Calculated properties

According to DD-PBE0 on HSE06 geometries, Ga<sub>Si</sub>–Se<sub>Si</sub> in diamond cubic Si (charge 0, spin 1/2, about C3v symmetry, nucleus: Si with 4 Si at 2.36 Å, 5.84 Å from the atom with the most spin, mean of 3 alike) (remark: probably depends on the cell's size; the isotropic part lacks core polarization) has an isotropic ²⁹Si hyperfine coupling a of -17.2 MHz and an axial ²⁹Si hyperfine coupling b (A∥ = a + 2b) of -0.27 MHz.